Simulation summary

At the hybrid DFT (HSE06) level, HfFeP6 in C2/m shows a calculated band gap of 0.00 eV.